GGA-PBEsol predicts that Zn2Sn2As3Sb (C2) has a lowest optical phonon at the zone centre (negative if imaginary) of 53.71 cm⁻¹.